Calculated properties

r2SCAN+rVV10 gives a free-standing (101) film of 8 cation layers cut from polar orthorhombic (Pca21) HfO2 (polar axis c, with 3 HCl taken up on each face per 36 Å² cell) (remark: not checked against measurements; it may have no barrier to the lower form; only metastable) a separation of cation layers 1 and 2 (layer 1 at the face with positive polarization charge) of 1.871 angstrom, a separation of cation layers 2 and 3 (layer 1 at the face with positive polarization charge) of 2.117 angstrom, a separation of cation layers 3 and 4 (layer 1 at the face with positive polarization charge) of 1.675 angstrom, a separation of cation layers 4 and 5 (layer 1 at the face with positive polarization charge) of 1.865 angstrom, a separation of cation layers 5 and 6 (layer 1 at the face with positive polarization charge) of 1.837 angstrom and a separation of cation layers 6 and 7 (layer 1 at the face with positive polarization charge) of 1.839 angstrom.